Q: What does r2SCAN ΔSCF give for a Sn substitutional on Zn in zinc-blende ZnSe in F4̄3m (charge +2, atom: Sn with 4 Se at 2.56 Å, part of the defect) (remark: such values missed their lab check, which had only other elements)?
A: The initial-state contribution to the Sn 3d core-level shift relative to substitutional Sn on the Zn site in charge state 0 is 2.37 eV.